Simulation summary

## La5InSe4 (space group I4/m), (110) surface, 13.7 Å film
GGA-PBEsol results
density of states within about 0.2 eV of the Fermi level: 0.483 states/eV per atom

## In7GaAs7Sb (space group Cm), Zn_In center (site 1 of 5), substituted fraction x = 1/14
HSE results
calculated widest gap near the Fermi level: 0.310 eV
calculated gap between filled and empty levels: 0.000 eV

## PVS4 (space group C2/m), 2D sheet, N = 2 layers
rVV10 results
magnetic moment: 0.04 μB per atom

## PtZn3 (space group Pmmn)
GGA-PBEsol results
formation energy: -0.38 eV per atom

## Sr2Pd4As3 (space group C2), B_i⁰ center, simulation box of 36 atoms
HSEsol results
remark: doubtful
density of states within about 0.4 eV of the Fermi level: 0.261 states/eV per atom

## TlIrCrO6 (space group P312), F_i⁰ center, simulation box of 27 atoms
GGA-PBEsol results
largest shift of a host atom: 0.183 Å

## L12 TaCo3
GGA-PBEsol results
density of states within about 0.4 eV of the Fermi level: 1.077 states/eV per atom

## NaH2I (space group P2_1/m), 2D sheet, N = 3 layers
r²SCAN+D3(BJ) results
cleavage energy: 0.08 J/m²